First-principles data

formula; space group; case; functional; result
AuFeTe2; Cm; +3% uniaxial strain along [100]; DFT-PBEsol; "DOS near E_F (about ±0.4 eV) 0.920 states/eV per atom; largest local magnetic moment (spin contribution) 2.747 μB; E_strained − E_unstrained 1.971 meV per atom; longitudinal stress in uniaxial tension (+) or compression (−) 0.741 GPa"
Y3Sc2InSb6; P3m1; -; WC; DOS near E_F (about ±0.4 eV) 0.344 states/eV per atom